DFT results

r2SCAN meta-GGA gives CaAgSn₂ (#63) (remark: elastically unstable) a ρ_calc of 6.38 g/cc. r2SCAN meta-GGA predicts that TiW2AlC2 (P63/mmc) has a main component Vzz of the EFG tensor at Al of -4.04 ×10²¹ V/m², an aluminum electric field gradient (EFG) asymmetry parameter of 0.00, an absolute value of eQV_zz/h at the aluminum nucleus of 14.3 MHz, a maximum aluminum nuclear quadrupole resonance (NQR) frequency of 4.30 MHz, a main component Vzz of the EFG tensor at C of -0.35 ×10²¹ V/m² and a carbon electric field gradient (EFG) asymmetry parameter of 0.00. r2SCAN meta-GGA gives Nb₈Fe₂PdSb₄ (#121) a Drude plasma energy ħΩ_p of 1.53 eV, a root-mean-square Fermi velocity of 2.03 ×10⁵ m/s, a λ × ρ0 of 46.2 ×10⁻¹⁶ Ω m², a smallest intraband plasma frequency of 1.29 eV, a max. plasma freq. of 1.93 eV and a ρλ product along the best axis of 33.0 ×10⁻¹⁶ Ω m². r2SCAN meta-GGA predicts that Y3Si5ON9 (Pbcm) has an average partial charge on yttrium by Bader partitioning of 2.16 e, an average partial charge on silicon by Bader partitioning of 3.19 e, an average partial charge on oxygen by Bader partitioning of -1.62 e and an average partial charge on nitrogen by Bader partitioning of -2.31 e. HSE06 hybrid DFT gives CaYPuO6 (P-31c) a calculated bandgap energy of 3.18 eV. r2SCAN meta-GGA predicts that SrMg₂Ti₂O₇ (#44) has a mean atomic volume of 11.1 Å^3/atom. r2SCAN meta-GGA predicts that aluminum tetraoxycarbide (#36) has a calculated aV (lowest direct gap) of -5.54 eV and a B of 134 GPa. r2SCAN+rVV10 gives TiTeS (C2/m) a Fermi-level density of states g(EF) in the presence of SOC of 0.28 per eV per atom. r2SCAN meta-GGA gives As3P (Pmm2) a Drude plasma energy ħΩ_p of 2.33 eV, a root-mean-square Fermi velocity of 8.05 ×10⁵ m/s, a λ × ρ0 of 79.8 ×10⁻¹⁶ Ω m², a smallest intraband plasma frequency of 1.51 eV, a max. plasma freq. of 3.38 eV and a ρλ product along the best axis of 43.1 ×10⁻¹⁶ Ω m². r2SCAN meta-GGA gives Ba3Co4Ga4 (I-42m) a magnetic moment of 0.00 Bohr magnetons per atom. r2SCAN meta-GGA gives Ba₂Pt₂In (#15) a Drude plasma energy ħΩ_p of 1.81 eV, a root-mean-square Fermi velocity of 3.52 ×10⁵ m/s, a λ × ρ0 of 58.3 ×10⁻¹⁶ Ω m², a smallest intraband plasma frequency of 1.49 eV, a max. plasma freq. of 2.19 eV and a ρλ product along the best axis of 42.9 ×10⁻¹⁶ Ω m². r2SCAN meta-GGA gives RbYb(SO₄)₂ (#13) a S 3p orbital occupancy per atom of 1.2, an occupied S 3p band center relative to the valence band maximum of -6.13 eV, an O 2p orbital occupancy per atom of 4.9 and an occupied O 2p band center relative to the valence band maximum of -2.82 eV. r2SCAN meta-GGA predicts that Ca₂MgAu₃Al₄ (#115) has a formation energy per atom of -0.57 eV/atom. r2SCAN meta-GGA predicts that ZrWMo (#74) has a mean atoms-in-molecules (AIM) basin volume for Zr of 14.6 Å³, a mean atoms-in-molecules (AIM) basin volume for W of 21.3 Å³ and a mean atoms-in-molecules (AIM) basin volume for Mo of 19.3 Å³. r2SCAN meta-GGA predicts that Rh₇Pt₃ (#12) has an imaginary part of the interband dielectric function at 3 eV of 14 and an imaginary part of the interband dielectric function at 5 eV of 3.9. r2SCAN meta-GGA predicts that Sc₄GaGeN (#63) has a calculated bandgap energy of 0.00 eV. r2SCAN+rVV10 predicts that Ca₆CuSb₂ (#189) has a mean atoms-in-molecules (AIM) basin volume for Ca of 17.2 Å³, a mean atoms-in-molecules (AIM) basin volume for Cu of 57.1 Å³ and a mean atoms-in-molecules (AIM) basin volume for Sb of 54.6 Å³. r2SCAN meta-GGA predicts that CaMg14ZnO16 (P4/mmm) has a minimum magnesium–oxygen bond distance d_min of 2.01 angstrom, a minimum zinc–oxygen bond distance d_min of 2.13 angstrom and a minimum calcium–oxygen bond distance d_min of 2.14 angstrom. GW (G0W0 from r2SCAN) predicts that erbium niobate (#15) (remark: 4f levels left out) has a calculated bandgap energy of 5.77 eV. r2SCAN meta-GGA predicts that URu₂Zn₂₀ (#227) has a mean atomic volume of 15.2 Å^3/atom. r2SCAN meta-GGA gives KH₂F₃ (#15) a mean atoms-in-molecules (AIM) basin volume for K of 19.0 Å³, a mean atoms-in-molecules (AIM) basin volume for H of 0.9 Å³ and a mean atoms-in-molecules (AIM) basin volume for F of 17.1 Å³. r2SCAN meta-GGA predicts that SrNiRhAl₅ (#44) has a formation energy per atom of -0.61 eV/atom. HSE06 hybrid DFT predicts that Tl2CoCr2Se6 (C2/m) has a calculated bandgap energy of 0.00 eV. r2SCAN meta-GGA predicts that Zr3(AsO4)4(O2)2 (P-1) has an electron effective mass along a of 37 m_0. r2SCAN meta-GGA predicts that Sr₃Ni₆As₄P₂ (#71) has a bare conduction-electron plasma energy Ep of 3.36 eV, an unscreened plasma energy (minimum over polarisation directions) of 2.24 eV, an energy of the lowest-lying plasmon of 15.93 eV, a plasmonic figure of merit −ε′/ε″ at 633 nm of 0.28, an αs (opaque sample) of 45 % and a visible light transmission (VLT) through a 10 nm film of 42 %. r2SCAN meta-GGA predicts that Mg₂Ni₂RhZn₅ (#127) has an absorption cross section per particle volume (C_abs/V) for a small sphere immersed in water, 400 to 700 nm of 15 μm²/μm³ and an absorption cross section per particle volume (C_abs/V) for a small sphere immersed in water, 700 to 1350 nm of 7.1 μm²/μm³. r2SCAN meta-GGA gives Mg₇Sn (#139) an average partial charge on magnesium by Bader partitioning of 0.49 e and an average partial charge on tin by Bader partitioning of -3.40 e. r2SCAN meta-GGA gives V2AlC (R3m) an absorption cross section per particle volume (C_abs/V) for a small sphere immersed in water, 400 to 700 nm of 12 μm²/μm³ and an absorption cross section per particle volume (C_abs/V) for a small sphere immersed in water, 700 to 1350 nm of 6.1 μm²/μm³. r2SCAN meta-GGA gives TiNi₁₄Sn (#123) a site-resolved magnetic moment (Ti) of -0.21 μ_B. r2SCAN+rVV10 predicts that AgAl₅Te₈ (#5) has a minimum aluminum–tellurium bond distance d_min of 2.57 angstrom and a minimum silver–tellurium bond distance d_min of 2.75 angstrom. r2SCAN meta-GGA gives ScPd6Al5 (Cmmm) a hyperbolic window width of 0.00 eV and an interband ε2 averaged over 800–2500 nm of 28. r2SCAN+rVV10 predicts that Ba₈PtN₂ (#15) has a Ba 5p orbital occupancy per atom of 6.0, a mean energy of the filled barium 5p states measured from the Fermi level of -14.15 eV, a Pt 5d orbital occupancy per atom of 9.5, a mean energy of the filled platinum 5d states measured from the Fermi level of -2.99 eV, a N 2p orbital occupancy per atom of 4.7 and a mean energy of the filled nitrogen 2p states measured from the Fermi level of -2.08 eV.